DFT results

Within r²SCAN, 4H-SiC (P63mc) with Pb on 2.78% of the Si sites (1.3×10²¹ cm⁻³) (periodic array of neutral dopants, site beside 4 C (hexagonal), at the undoped r2SCAN lattice, site symmetry 3m, no spin-orbit coupling) (remark: not checked against measurements; another form is close in energy, and other methods may prefer it) is found to have a ΔE_VBM (doped minus undoped, host cores aligned) of 0.086 eV, a valence-band-edge spectral weight after doping of 78 %, a Pb character at the top of the valence band of 6.2 %, a dopant-induced CB edge shift (host-core reference) of 0.046 eV, a remaining spectral weight at the bottom of the conduction band of 97 % and a proportion of the CBM wavefunction residing on Pb of 1.7 %.